First-principles data

sapphire (aluminum oxide), Al self-interstitial, charge -2, spin 1/2, about C3 symmetry, nucleus: O with 4 Al at 1.85 to 1.94 Å, 1.89 Å from the atom with the most spin, mean of 3 alike; hybrid DFT (HSE06) (remark: the state is in doubt); smallest-magnitude principal value of the ¹⁷O hyperfine tensor -40.1 MHz; intermediate-magnitude principal value of the ¹⁷O hyperfine tensor -40.4 MHz; ¹⁷O HFC principal value Aii (greatest in magnitude) -61.8 MHz; core spin-polarisation contribution to A_iso(¹⁷O) 4.94 MHz
α-quartz silicon dioxide, O self-interstitial paired with a Ge substitutional on Si, charge +1, spin 1/2, about C1 symmetry, nucleus: O with 1 Si at 1.64 Å and 1 Ge at 1.70 Å, 2.63 Å from the atom with the most spin; hybrid DFT (HSE06); smallest-magnitude principal value of the ¹⁷O hyperfine tensor -2.42 MHz; intermediate-magnitude principal value of the ¹⁷O hyperfine tensor -2.66 MHz; ¹⁷O HFC principal value Aii (greatest in magnitude) -16.5 MHz; core spin-polarisation contribution to A_iso(¹⁷O) 3.48 MHz
monoclinic HfO2 (P21/c), Si on Hf's site, charge +1, spin 1/2, about C1 symmetry, nucleus: O with 3 Hf at 2.07 to 2.15 Å, 4.2 Å from the atom with the most spin; hybrid DFT (HSE06); smallest-magnitude principal value of the ¹⁷O hyperfine tensor -2.00 MHz; intermediate-magnitude principal value of the ¹⁷O hyperfine tensor -2.09 MHz; ¹⁷O HFC principal value Aii (greatest in magnitude) -8.36 MHz; core spin-polarisation contribution to A_iso(¹⁷O) 1.53 MHz
monoclinic IGZO (P2/m), Se substitutional on O, Ga and Zn ordered in rows, charge +3, spin 1/2, on the O site with 1 Ga and 3 In at a mean 2.15 Å, about C1 symmetry, nucleus: O with 1 Zn at 2.00 Å, 2 In at 2.18 to 2.19 Å and 1 Se at 2.28 Å, 2.28 Å from the atom with the most spin; hybrid DFT (HSE06) (remark: this charge is never the stable one); smallest-magnitude principal value of the ¹⁷O hyperfine tensor -59.2 MHz; intermediate-magnitude principal value of the ¹⁷O hyperfine tensor -60.1 MHz; ¹⁷O HFC principal value Aii (greatest in magnitude) -216 MHz; core spin-polarisation contribution to A_iso(¹⁷O) 45.0 MHz
rutile titania, W substitutional on Ti, charge +1, spin 1/2, about D2h symmetry, nucleus: O with 3 Ti at 1.94 to 1.96 Å, 5.44 Å from the atom with the most spin, mean of 4 alike; hybrid DFT (HSE06); smallest-magnitude principal value of the ¹⁷O hyperfine tensor -2.27 MHz; intermediate-magnitude principal value of the ¹⁷O hyperfine tensor -2.51 MHz; ¹⁷O HFC principal value Aii (greatest in magnitude) -2.64 MHz; core spin-polarisation contribution to A_iso(¹⁷O) -0.30 MHz
monoclinic HZO (Pc), O self-interstitial, polar orthorhombic phase, Hf and Zr in alternate (001) planes, charge -1, spin 1/2, about C1 symmetry, nucleus: O with 1 O at 2.00 Å, 2 Zr at 2.07 to 2.09 Å and 1 Hf at 2.33 Å, part of the defect, 2.0 Å from the atom with the most spin; hybrid DFT (HSE06) (remark: this charge is never the stable one); smallest-magnitude principal value of the ¹⁷O hyperfine tensor -22.9 MHz; intermediate-magnitude principal value of the ¹⁷O hyperfine tensor -23.1 MHz; ¹⁷O HFC principal value Aii (greatest in magnitude) -209 MHz; core spin-polarisation contribution to A_iso(¹⁷O) 53.3 MHz
sinoite (disilicon dinitride oxide), Si vacancy defect paired with a N vacancy defect, charge +1, spin 1, about C1 symmetry, nucleus: O with 2 Si at 1.61 to 1.65 Å, 6.53 Å from the atom with the most spin; hybrid DFT (HSE06); smallest-magnitude principal value of the ¹⁷O hyperfine tensor -6.11 MHz; intermediate-magnitude principal value of the ¹⁷O hyperfine tensor -6.14 MHz; ¹⁷O HFC principal value Aii (greatest in magnitude) -10.8 MHz; core spin-polarisation contribution to A_iso(¹⁷O) 1.03 MHz
A-type lanthana, O vacancy defect paired with an O vacancy defect, charge -3, spin 3/2, on the O site with 4 La at a mean 2.39 Å and the O site with 4 La at a mean 2.39 Å, about C2h symmetry, nucleus: O with 6 La at 2.66 to 2.77 Å, 2.77 Å from the atom with the most spin, mean of 2 alike; hybrid DFT (HSE06) (remark: the ground state is unsure); smallest-magnitude principal value of the ¹⁷O hyperfine tensor -1.01 MHz; intermediate-magnitude principal value of the ¹⁷O hyperfine tensor -1.09 MHz; ¹⁷O HFC principal value Aii (greatest in magnitude) -1.92 MHz; core spin-polarisation contribution to A_iso(¹⁷O) 0.11 MHz